Simulation summary

Calculations on W2SeS3 (No. 187) with GW (G0W0@r2SCAN) yield a computed lowest direct bandgap of 1.52 eV, a quasiparticle weight at the valence band maximum of 0.76, a renormalisation factor Z at the conduction-band minimum of 0.76, a computed SOC-corrected band gap of 1.27 eV and a computed E_g^dir (with SOC) of 1.27 eV. With r2SCAN, we obtain for KInF4 (Pnma) a K 3p orbital occupancy per atom of 6.0, a K 3p-band center vs. VBM (occupied states) of -8.98 eV, an In 5s orbital occupancy per atom of 0.4, an In 5s-band center vs. VBM (occupied states) of -4.01 eV, an In 5p orbital occupancy per atom of 0.5 and an In 5p-band center vs. VBM (occupied states) of -2.32 eV.